DFT results

CuGaS4Zn2 (I-42m, No. 121)
functional: a symmetry test for polarity (on r2SCAN's structure)
ideal switching field: 0 MV/cm

ordered Mg0.2Zn0.8Se (Cmc2_1, No. 36)
functional: a switching path (energies and Berry phases in r2SCAN)
ideal switching field: 35.2 MV/cm

AgInTe4Zn2 (I-42m, No. 121)
functional: a symmetry test for polarity (on r2SCAN+rVV10's structure)
ideal switching field: 0 MV/cm